Zr3In in #139 was studied in DFT (PBEsol), where its density of states within about 0.4 eV of the Fermi energy equals 0.956 states/eV per atom.

Within r2SCAN meta-GGA, a Pd-on-Ag substitution (13-fold site) in Ag4CuIn in #123 (sublattice concentration 1/16) is found to have a lattice parameter a of 2.994 angstrom, a lattice parameter c of 11.44 angstrom, an average of the 13 shortest interatomic distances from the doping site of 2.849 angstrom and a change in average atomic volume of -0.677 %.

An ultrathin sheet of tantalum ditelluride (TaTe2) in #187 (4-layer stack) was studied in DFT-LDA, where its density of states within about 0.2 eV of the Fermi energy equals 0.928 states/eV per atom.

Within PET-MAD-S 1.6 (machine-learned potential), a neutral Sb vacancy in a sheet of TiSbSe4 (36-atom cell, from the pure elements) is found to have a formation enthalpy of 2.06 eV.

Within DFT (PBEsol), a neutral Mo-on-Ti antisite defect in Ti2MoAu in #123 (simulation box of 32 atoms) is found to have a density of states within about 0.4 eV of the Fermi energy of 0.851 states/eV per atom.

An ultrathin sheet of HfSSe in #15 (layer count 1) was studied in DFT-LDA (remark: doubtful), where its electron effective mass m* equals 0.34 m_0.

A neutral Ta vacancy in ZrTa2Al4 in #139 (simulation box of 28 atoms) was studied in r2SCAN meta-GGA, where its average outward displacement of the defect's nearest neighbors equals -0.042 angstrom and its largest displacement magnitude among host-lattice atoms equals 0.070 angstrom.

A neutral native Ti interstitial in TiPt4S4Se6 in #156 (45-atom cell, chemical potentials of the pure elements) was studied in rev-vdW-DF2, where its formation enthalpy equals -1.74 eV.